Computed values

ScTiIrNi (space group F-43m), (110) facet, d_slab = 6.6 Å; r²SCAN+rVV10; surface energy γ: 1.88 J m-2
Nb2RuCo3 (space group P63/mmc), (10-10) facet, d_slab = 8.2 Å; PET-OMat-S (machine-learned potential); surface energy γ: 2.44 J m-2
In2Ga2STe5 (space group Cm), (010) facet, d_slab = 6.2 Å; hybrid DFT (HSE06) (remark: doubtful: the cells may differ in a second way, such as a distortion that only some of them made, so their differences needn't come from the stated change); surface energy γ: 0.28 J m-2
VHf2TaC4 (space group R-3m), (11-20) surface, 6.3 Å film; PET-OMAD-S (machine-learned potential); surface energy γ: 3.45 J m-2
Y2Sc3 (space group I4/mmm), (110) facet, d_slab = 4.8 Å; hybrid DFT (HSE06) (remark: doubtful: it includes the strain energy of another functional's geometry); surface energy γ: 0.97 J m-2
NaIBr3 (space group P-1), (001) facet, d_slab = 16.1 Å; PET-OMat-S (machine-learned potential); surface energy γ: 0.02 J m-2
V11Co (space group Immm), (001) surface, 18.4 Å film; PET-OMat-S (machine-learned potential); surface energy γ: 2.66 J m-2
NdTlSe2 (space group R-3m), (11-20) facet, d_slab = 4.2 Å; DFT-PBEsol (remark: not the ground state); surface energy γ: 0.50 J m-2